the polar dissociation of an isolated WO(OH)2 molecule to W(OH)2⁺ and O⁻ by electron impact was studied in ωB97M-V//ωB97X-D3(BJ) (remark: not checked against measurements), where its thermochemical threshold energy at 0 K equals 13.11 eV.
Within B2GP-PLYP-D3(BJ)//ωB97X-D3(BJ), the gas-phase dissociative electron attachment e⁻ + MoCl5(SMe) → MoCl4(SMe)⁻ + Cl (remark: not checked against measurements) is found to have a thermochemical threshold energy at 0 K of -2.50 eV.